Calculated properties

1. H on NbSi2(10-12), Si-terminated and precovered with 9.8 H adatoms/nm², A = 1.53 nm²: rev-vdW-DF2 shortest bond from adsorbate H to surface Si 1.61 Å, shortest bond from adsorbate H to surface Nb 2.08 Å